bare (111)-oriented copper surface, surface Cu atom (bonded to 9 Cu, and to C of the adsorbate; 0.2 Å above the adsorbate-free surface's top heavy atom) beside the adsorbed product of the step Cu(acac)2 → Cu(acac)* + acac*, 1.14 nm⁻² coverage | r2SCAN+rVV10 (remark: the product may have lower forms) | min. Cu-Cu bond distance 2.50 Å | longest Cu–Cu bond length 2.63 Å | bond length between surface Cu and adsorbate C 2.25 Å